Computed values

r²SCAN predicts that Bi2CoSc6 in No. 189 has an average imaginary part of the interband relative permittivity (800–2500 nm) of 25.